First-principles data

At the one-shot HSE06 on r2SCAN+rVV10 orbitals and geometries level, an unsupported (100) slab of rutile TiO2 (space group P42/mnm) containing 6 cation layers (2×2 cell, with 3 × (O replaced by 2 F) on each face per 54 Å² cell) (remark: not checked against measurements; the k-mesh can miss a band edge) shows an ionisation energy (mean of both faces) of 9.39 eV.
At the LDA on r2SCAN+rVV10 geometries level, the Pd(001)/P4mm-BaTiO3(001)/Pd(001) junction in short circuit (17 cation planes thick, ending in BaO, fcc Pd strained to fit the film, abrupt single-domain model) (remark: the same calculation in HSE06 missed its lab check) shows an electron barrier (interface that the polarization points away from) of 1.00 eV, an electron barrier (interface that the polarization points toward) of 0.72 eV, a hole barrier (interface that the polarization points away from) of 0.77 eV and a hole barrier (interface that the polarization points toward) of 1.05 eV.
At the collision-limit rate theory on r2SCAN-D4//ωB97X-D3(BJ) level, the gas-phase ligand substitution of HfF4 with SiH3N(CH3)2, giving Hf(N(CH3)2)F3 and releasing SiH3F (remark: not checked against measurements; no saddle was found, and the real rate may be far lower; a second search found a slower path, over a saddle) shows a log10 of an upper bound on the rate constant in cm³ molecule⁻¹ s⁻¹ (100 °C, high-pressure limit) of -12.6, a log10 of an upper bound on the rate constant in cm³ molecule⁻¹ s⁻¹ (200 °C, high-pressure limit) of -11.9, a log10 of an upper bound on the rate constant in cm³ molecule⁻¹ s⁻¹ (300 °C, high-pressure limit) of -11.5 and a log10 of an upper bound on the rate constant in cm³ molecule⁻¹ s⁻¹ (400 °C, high-pressure limit) of -11.2.
At the LC-ωPBE-D3(BJ)/SMD//B3LYP-D4 level, the aqueous cleavage of the B-F bond of [B(OH)2F-F]⁻ by water (3 further explicit waters, in pure water, dissociative path) (remark: this method missed its lab check) shows a Gibbs energy of the reactant complex relative to the separated reactants (25 °C) of 17.7 kJ/mol, a Gibbs energy of the first transition state relative to the separated reactants (B-F breaks, 25 °C) of 63.8 kJ/mol, a Gibbs energy of the intermediate relative to the separated reactants (with the bond broken and nothing in its place, 25 °C) of 29.3 kJ/mol, a Gibbs energy of the second transition state relative to the separated reactants (B-O forms, 25 °C) of 63.9 kJ/mol and a Gibbs energy of the product complex relative to the separated reactants (25 °C) of 34.3 kJ/mol.
At the r2SCAN+rVV10 level, the reaction Si-O + NH3 → Si-NH2 + H-O of one molecule with one Si-O bond in 7 at.% F-doped silica glass (SiOF) modeled as Si36F8O68 (one typical scissile bond of 1.62 Å in the bare host, first coordination shell of the Si to be attacked: 4 O, of the leaving O: 2 Si subtending 141°) (remark: the glass is a bond-switching model) shows a Bader charge of the attacked Si of 3.27 e and a Bader charge of the leaving O of -1.62 e.
According to rev-vdW-DF2, the reaction Rh(acac)(cod)* → Rh(acac)* + cod* on Rh(111) precovered with 10.2 Si per nm² (1.57 nm² cell, acac: acetylacetonate, cod: 1,5-cyclooctadiene) (remark: this method missed its lab check on clean surfaces' barriers; a bond is so stretched that an adsorbate may be little more than its pieces; an adsorbed state may be short-lived; the barrier may be far too high, as the path may not begin at the reactant's lowest pose; the surface itself rearranges; only an estimate, as no saddle converged) has an activation barrier from the adsorbed reactant of 1.75 eV.
At the r2SCAN+rVV10 level, 4H-SiC(0001), with one H on each top Si atom, after adsorbing 3.1 HF per nm² (surface unit cell of 0.98 nm²) (remark: a rebuilt layer, which a real surface needn't reach; from a provisional projection; on the hexagonally stacked one of this polytype's two terraces) shows a mean ICOHP of the intact back bonds to Si before the modification (lifted surface C bonded to 2 H of the added atoms) of -7.02 eV and a mean ICOHP of the intact back bonds to Si after the modification (lifted surface C bonded to 2 H of the added atoms) of -7.33 eV.
At the transition-state theory on r2SCAN+rVV10 (no better than guessing on published processes) level, the initial uptake of HfCl4 after the inhibitor aniline (100 Pa; a layer with a one-molecule gap in each cell wherever it stays) on uncovered TiN(100) compared with amorphous SiO2 having an OH density of 4.1 nm⁻² (partial pressure of the precursor: 10 Pa) (remark: this method missed its lab check on sticking probabilities; first steps on ideal surfaces, not a film's selectivity; one patch of a glass that a learned potential made; the slab has a lower form; this approach missed its lab check on selectivity; uptake on TiN(100) is rough) shows a log10 of the uptake rate on TiN(100) over that on SiO2 (150 °C) of -2.5, a log10 of the uptake rate on TiN(100) over that on SiO2 (250 °C) of -2.7 and a log10 of the uptake rate on TiN(100) over that on SiO2 (350 °C) of -2.8.
According to vdW-DF2, RuO4 adsorbed on TiN(111), with a full layer of O in the places of the next N (coverage 1.08 per nm², intact) (remark: an idealized termination; a bond of the surface opens) has a shortest bond from adsorbate O to surface Ti of 1.76 Å.
According to DFT (r2SCAN), the Ti-Ti pair (Ti on Al's site) in NiAl (space group #221) (CsCl type structure, 108-site supercell, 4.99 Å apart, on lattice sites 4.96 Å apart, sharing 1 host neighbour) has a change in the relaxation volume on pairing of 0.3 Å³, a largest displacement of a host atom of 0.02 Å, a Bader charge of Ti of 1.38 e, a shortest Ti-Ni distance of 2.47 Å and a displacement of Ti off the lattice site of 0.02 Å.
At the dielectric-dependent range-separated hybrid r2SCAN level, Y_ad on free-standing ML 2H-MoS2 (remark: the same atoms are lower as another defect; such values missed their lab check) shows a transition level above valence band (+1/0) of 1.74 eV, a transition level below conduction band (+1/0) of 1.01 eV, a transition level relative to the vacuum level (+1/0) of -4.92 eV, a transition level above valence band (0/-1) of 2.59 eV, a transition level below conduction band (0/-1) of 0.17 eV and a transition level relative to the vacuum level (0/-1) of -4.07 eV.
At the DFT (r2SCAN) level, interstitial C at the coincidence interface of Al-terminated θ-CuAl2(001) with Ti(0001) (one solute per 1.08 nm² of interface, lattice-matched at 3:15 surface cells with a 15° twist, mismatch strain of 0.1% and -3.6% taken up by Ti) (remark: not checked against measurements; an idealized interface, with no sites tried inside the Ti; the partner has distorted; the host has moments that may be an artifact; the interface was relaxed in a higher electronic state; the conductor would break within itself first) shows a free-surface segregation energy from an interstitial site in bulk CuAl2 (negative if bound) (solute on the Ti fracture surface) of -2.44 eV.